Calculated properties

Cu2Sn3 in R-3c | DFT-PBEsol | formation energy: 0.0 eV/atom